- MoOCl$_{4}$/H/Si$_{0.5}$Ge$_{0.5}$(100)-(2×1) with 1 ML H, i.e. one H per surface dimer atom, coverage 0.82 per nm², intact: r2SCAN+rVV10 (remark: the gap nearly closes, so it's sensitive to the cell and method; one random arrangement of the alloy) net charge of the adsorbed species by Bader partitioning -0.48 e, adsorbate-induced shift of the vacuum level 1.25 eV, adsorbate magnetic moment, Hirshfeld spin analysis, magnitude 0.48 μ_B
- In-Ga-Zn oxide (amorphous, 4:2:3 metal atomic ratio), In atom (bonded to 6 O; 3.83 Å from the defect) at interstitial H (charge -1; as a hydroxyl; nearest metals Zn at 2.7 Å, Ga at 2.7 Å, Zn at 2.7 Å, In at 2.8 Å and In at 3.0 Å): r2SCAN (remark: such values missed their lab check, which had only other elements; a learned potential made the glass; metals trap two of the electrons, and in HSE06 such forms are almost never as stable as charge +1; includes a lasting rearrangement of the glass) C_Q (e²qQ/h) of ¹¹⁵In 96 MHz, asymmetry parameter of the nuclear quadrupole interaction 0.46
- TaN (P-62m), interstitial Cl, Cl takes a site of N and pushes that atom out, under 1 bar each of HCl and H2, if no compound forms: PBEsol on rescaled r2SCAN geometries (remark: not checked against measurements; the small cell strains the interstitial, raising its energy) base-10 logarithm of the solid solubility of chlorine at 100 °C in atoms per matrix atom -104.5, base-10 logarithm of the solid solubility of chlorine at 400 °C in atoms per matrix atom -60.3, base-10 logarithm of the solid solubility of chlorine at 800 °C in atoms per matrix atom -39.6
- bare monoclinic HfO2(-111), surface Hf atom (bonded to 6 O, and to Cl of the adsorbate; 0.9 Å below the adsorbate-free surface's top heavy atom; one of 2 alike) beside intact adsorbed SiCl4, coverage 0.76 per nm²: PBEsol ΔSCF on r2SCAN+rVV10 geometries (remark: its lab check passed, but had no case like this; its calibration, in a metal, may not carry over; at best metastable, as a reacted form is lower; less sure for a transition metal in a compound) Hf 4f7/2 binding energy (referenced to the vacuum level of the adsorbate-free surface, calibrated to one measured line) 21.36 eV
- gas-phase dissociation Rh(hfac)(cod)⁺ → Rh(hfac)⁺ + cod, cod: 1,5-cyclooctadiene, hfac: hexafluoroacetylacetonato: ωB97M-V//ωB97X-D3(BJ) (remark: not checked against measurements) reaction energy for dissociation at 0 K 4.23 eV
- zero-bias MIM junction of FE Hf$_{0.5}$Zr$_{0.5}$O$_{2}$(111) (Pca2_1) with Ru(0001) on both sides, 6 cation planes thick, ordered alloy, hcp Ru strained to fit the film, abrupt single-domain model, polarization counted from cubic fluorite, with 1/4 O removed for each outermost cation at its top interface, at the top electrode: TASK on r2SCAN+rVV10 geometries (remark: the same calculation in r2SCAN+rVV10 missed its lab check; includes any change in the interface's bonding) n-type SBH difference between polarization states (away from minus toward the electrode) -0.20 eV
- GeAsSe (Pnna), interstitial C: r2SCAN+rVV10 with HSE06 band edges (remark: a lower state may be missing) ZPL (e⁻ capture at q = +1) 1.35 eV, lattice relaxation energy for electron capture by the +1 charge state 0.21 eV, avg. phonon energy (e⁻ capture at q = +1) 20 meV, HR factor S, lower limit (e⁻ capture, charge state +1) 10.6, classical nonradiative multiphonon (NMP) barrier for electron capture in charge state +1 1.54 eV, full width at half maximum of the emission band at room temperature for electron capture at charge +1 0.25 eV
- surface reaction Al(CH$_{3}$)(ads) + H(ads) → Al(ads) + CH$_{4}$(ads) on Al-terminated RuAl(100): harmonic transition-state theory on RPBE//rev-vdW-DF2 (remark: a lower minimum lies just before the saddle) 200 °C forward rate constant per site at unit coverages, log10(k/s⁻¹) -1.5, 300 °C forward rate constant per site at unit coverages, log10(k/s⁻¹) 1.1, 400 °C forward rate constant per site at unit coverages, log10(k/s⁻¹) 3.0
- cyclo[CH(SiH$_{3}$)CHCHCHCH](ads) on Si-terminated MoSi$_{2}$(10$\bar{1}$1) (hexagonal phase): r2SCAN+rVV10//rev-vdW-DF2 (remark: the same calculation in rev-vdW-DF2 missed its lab check) adsorption energy E$_{ads}$ (negative = bound) -1.36 eV, energy of formation from SiH$_{4}$(g), CH$_{4}$(g) and H$_{2}$(g) 5.40 eV
- amorphous In-Ga-Zn oxide (In:Ga:Zn = 2:1:2), O atom (bonded to 2 In and 1 Ga; 1.97 Å from the defect) at interstitial H (charge +1; as a hydroxyl; nearest metals Zn at 2.4 Å, Zn at 2.5 Å, In at 2.8 Å, Ga at 3.0 Å and In at 3.1 Å): LAK on r2SCAN geometries (remark: such values missed their lab check; a learned potential made the glass) C_Q (e²qQ/h) of ¹⁷O 3.13 MHz
- dissociative attachment of a free electron to ReBr$_{2}$ (gas phase, products ReBr⁻ and Br): B2GP-PLYP-D3(BJ)//ωB97X-D3(BJ) (remark: not checked against measurements) thermochemical threshold E$_{th}$(0 K) 2.23 eV
- a shorted capacitor of polar (Pca21) Hf0.5Zr0.5O2 (001) between W(110) electrodes, 8 cation planes thick, ordered alloy, bcc W strained to fit the film, abrupt single-domain model, polarization counted from cubic fluorite, with 1/2 N added for each outermost cation at its top interface, at the bottom electrode: TASK on r2SCAN+rVV10 geometries (remark: the same calculation in r2SCAN+rVV10 missed its lab check; includes any change in the interface's bonding) n-type SBH difference between polarization states (away from minus toward the electrode) -0.35 eV
- Ru(0001) (clean surface), bis(ethylcyclopentadienyl)ruthenium adsorbed on a full inhibitor layer of 1-hexyne (bound by BuCCH → C6H9* + ½ H2; 6.3 per nm²), 1.57 nm² cell: r2SCAN+rVV10 (remark: not checked against measurements) adsorption energy for molecular (undissociated) adsorption, negative if favorable -0.60 eV
- amorphous InGaZnO4 of low density (4.75 g/cm³), In atom (neighbours O at 2.06, 2.14, 2.14, 2.17 and 2.26 Å; nearest metal Zn at 3.20 Å; 5.04 Å from the defect) at an O vacancy (charge +1; the missing O was bonded to 1 In, 1 Ga and 1 Zn; nearest metals In at 1.7 Å, Zn at 1.9 Å, Ga at 2.7 Å, Zn at 2.9 Å and Zn at 3.6 Å): LAK on r2SCAN geometries (remark: not checked against measurements; a learned potential made the glass; the isotropic part lacks core polarization; this form is never the stable one in HSE06) Fermi contact term for ¹¹⁵In 133 MHz, principal ¹¹⁵In hyperfine coupling constant of least magnitude 130 MHz, second-strongest principal hyperfine coupling to the indium-115 nucleus 130 MHz, strongest principal hyperfine coupling to the indium-115 nucleus 139 MHz
- lanthanum-doped wurtzite Al$_{0.83}$Sc$_{0.17}$N (8.33% of cation sites), stress-free, one quasi-random Al36Sc8La4N48 cell, uniform polarization reversal through the layered hexagonal structure: r2SCAN (remark: not checked against measurements) polarisation switching barrier 218.3 meV per formula unit, energy of the switched state referenced to the as-built state, dopants staying on the same sites 6.3 meV per formula unit, half the switched polarization along c 116.2 μC/cm2
- In-Ga-Zn oxide (amorphous, 10:1:1 metal atomic ratio), nearest metal to an H on metal at interstitial H (charge -1): HSE06 ΔSCF on r2SCAN geometries (remark: not checked against measurements; a learned potential made the glass; some sites include a lasting rearrangement of the glass; most sites probably have a lower form) 1σ scatter in ΔE$_{B}$(In 3d) over 14 sites where the atom is In 0.24 eV